First-principles data

| compound | space group | case | theory | result | lab value |
|---|---|---|---|---|---|
| Ag2CdGeTe2S2 | No. 5 | - | r²SCAN+rVV10 | ρ_calc 5.63 g/cm3; energy above the lowest-energy combination of other phases 37 meV/atom; cohesive energy Ec 3.14 eV/atom | - |
| CaLaNi | No. 63 | - | DFT (r2SCAN) | ρ_calc 4.46 g/cm3; energy above the lowest-energy combination of other phases 1 meV/atom; cohesive energy Ec 3.73 eV/atom; DOS at the Fermi level 0.85 per eV per atom | - |
| BaPt | No. 225 | - | DFT (r2SCAN) | ρ_calc 8.46 g/cm3; cohesive energy Ec 4.61 eV/atom | - |
| monoclinic hafnium(IV) oxide | - | non-spin-polarized | r²SCAN+rVV10 | ρ_calc 10.21 g/cm3; cohesive energy Ec 7.99 eV/atom | HfO2 (monoclinic, P21/c): cohesive energy 7.81 eV per atom (atomization enthalpy at 298 K, thermochemical cycle); HfO2 (monoclinic, baddeleyite type, P21/c): density 10.108 g/cm³ (298 K, X-ray density) |
| Ag4Zn3Al2 | No. 2 | - | BEEF-vdW | ρ_calc 7.51 g/cm3; energy above the lowest-energy combination of other phases 12 meV/atom; DOS at the Fermi level 0.25 per eV per atom | - |
| Hf2NbAl | Cmcm | - | DFT (r2SCAN) | ρ_calc 10.26 g/cm3; energy above the lowest-energy combination of other phases 25 meV/atom; cohesive energy Ec 5.93 eV/atom; DOS at the Fermi level 0.67 per eV per atom | - |
| Ni5SbTe2 | No. 139 | - | DFT-PBEsol | ρ_calc 8.49 g/cm3; energy above the lowest-energy combination of other phases -10 meV/atom; DOS at the Fermi level 0.80 per eV per atom | - |
| CsIr2O6 | No. 227 | - | DFT-PBEsol | ρ_calc 7.90 g/cm3; energy above the lowest-energy combination of other phases -67 meV/atom; DOS at the Fermi level 0.86 per eV per atom | - |
| CaPrCrO4 | No. 36 | - | r²SCAN+U | ρ_calc 5.58 g/cm3; energy above the lowest-energy combination of other phases 41 meV/atom | - |
| VCo | No. 221 | non-spin-polarized | DFT (r2SCAN) | ρ_calc 7.85 g/cm3; cohesive energy Ec 4.55 eV/atom; DOS at the Fermi level 2.461 per eV per atom | - |
| stannite-type CuZn2InS4 | - | - | DFT (r2SCAN) | ρ_calc 4.46 g/cm3; energy above the lowest-energy combination of other phases 5 meV/atom; cohesive energy Ec 3.43 eV/atom | - |
| Zr5Al3N | No. 193 | - | DFT-PBEsol | ρ_calc 5.68 g/cm3; energy above the lowest-energy combination of other phases 45 meV/atom; DOS at the Fermi level 0.60 per eV per atom | - |
| ordered Ta0.5Nb0.5O2 | No. 88 | - | DFT (r2SCAN) | ρ_calc 7.95 g/cm3; energy above the lowest-energy combination of other phases 59 meV/atom; cohesive energy Ec 7.11 eV/atom | - |
| CuAl2-type iron digermanide | - | - | revTPSS | ρ_calc 8.11 g/cm3; DOS at the Fermi level 0.26 per eV per atom | density 7.7 g/cm³ (tetragonal) |
| tetragonal mercury monoxide | - | - | hybrid DFT (HSE06) | ρ_calc 12.62 g/cm3; energy above the lowest-energy combination of other phases 225 meV/atom | HgO (Pnma): density 11.14 g/cm³ (298 K) |
| Y4IrSe3 | No. 65 | - | r²SCAN+rVV10 | ρ_calc 6.71 g/cm3; energy above the lowest-energy combination of other phases 31 meV/atom; cohesive energy Ec 5.90 eV/atom; DOS at the Fermi level 0.41 per eV per atom | - |
| Ba2ScAsO6 | No. 225 | - | DFT-PBEsol | ρ_calc 6.44 g/cm3 | - |
| ZrVGe | No. 129 | - | DFT (r2SCAN) | ρ_calc 7.00 g/cm3; energy above the lowest-energy combination of other phases -87 meV/atom; cohesive energy Ec 5.50 eV/atom; DOS at the Fermi level 0.43 per eV per atom | - |
| Bi2GeSe4 | No. 166 | - | r²SCAN+rVV10 | ρ_calc 7.08 g/cm3; energy above the lowest-energy combination of other phases 27 meV/atom; cohesive energy Ec 3.21 eV/atom | - |
| PbGe3Se4 | No. 6 | - | DFT (r2SCAN) | ρ_calc 5.96 g/cm3; energy above the lowest-energy combination of other phases 55 meV/atom; cohesive energy Ec 3.37 eV/atom | - |
| Mn16Rh15GaSi16 | No. 8 | - | DFT (r2SCAN) | ρ_calc 7.30 g/cm3; energy above the lowest-energy combination of other phases 21 meV/atom; cohesive energy Ec 5.07 eV/atom; DOS at the Fermi level 0.36 per eV per atom | - |
| USi3 | Pm-3m | - | DFT (r2SCAN) | ρ_calc 8.20 g/cm3; energy above the lowest-energy combination of other phases 13 meV/atom; DOS at the Fermi level 0.46 per eV per atom | density 8.15 g/cm³ (L12 type, X-ray) |
| CaZr3O | No. 63 | - | DFT (r2SCAN) | ρ_calc 5.26 g/cm3; energy above the lowest-energy combination of other phases 331 meV/atom; cohesive energy Ec 5.36 eV/atom; DOS at the Fermi level 0.57 per eV per atom | - |
| Ni8Ge | No. 139 | - | DFT (r2SCAN) | ρ_calc 9.29 g/cm3; energy above the lowest-energy combination of other phases 35 meV/atom; cohesive energy Ec 4.64 eV/atom; DOS at the Fermi level 0.91 per eV per atom | - |
| AgC2S2O6F6 | P-1 | - | r²SCAN+rVV10 | ρ_calc 3.02 g/cm3; energy above the lowest-energy combination of other phases 174 meV/atom; cohesive energy Ec 4.16 eV/atom | - |
| La24Al7SbO48 | Cm | - | hybrid DFT (HSE06) | ρ_calc 5.84 g/cm3; energy above the lowest-energy combination of other phases 36 meV/atom | - |
| TbAgAl2 | Cmcm | - | DFT (r2SCAN) | ρ_calc 6.75 g/cm3; energy above the lowest-energy combination of other phases 40 meV/atom; DOS at the Fermi level 0.40 per eV per atom | - |
| NdPdP | No. 194 | - | DFT (r2SCAN) | ρ_calc 7.72 g/cm3; energy above the lowest-energy combination of other phases -58 meV/atom; DOS at the Fermi level 0.29 per eV per atom | - |
| Ba15CaCu16O24 | Cm | - | DFT (r2SCAN) | ρ_calc 5.00 g/cm3; energy above the lowest-energy combination of other phases 54 meV/atom; cohesive energy Ec 4.75 eV/atom | - |
| CuInMo2O8 | No. 15 | - | DFT (r2SCAN) | ρ_calc 6.04 g/cm3; energy above the lowest-energy combination of other phases -3 meV/atom; cohesive energy Ec 5.22 eV/atom | - |
| Nd3S2I5 | No. 62 | - | r²SCAN+rVV10 | ρ_calc 5.79 g/cm3; energy above the lowest-energy combination of other phases 32 meV/atom | - |
| AgZn2AlSe4 | No. 121 | - | DFT (r2SCAN) | ρ_calc 5.10 g/cm3; energy above the lowest-energy combination of other phases 10 meV/atom; cohesive energy Ec 3.22 eV/atom | - |